Computed values

- surface-hydroxylated anatase TiO2(001) (4.7 OH_t/nm²), Ti atom (in C6H15O3Ti; bonded to 3 O, and to 2 O of the surface) of the adsorbed product of the step O-H* + Ti(OEt)4 → O-Ti(OEt)3* + EtOH, surface coverage 0.78 nm⁻²: PBEsol ΔSCF on r2SCAN+rVV10 geometries (remark: its lab check passed, but had no case like this; the real surface's full reconstruction is left out; its calibration, in a metal, may not carry over; the product may have lower forms; less sure for a transition metal in a compound) binding energy E_b of the titanium 2p3/2 level with respect to the vacuum level of the surface without adsorbates (calibrated to one measured line) 462.53 eV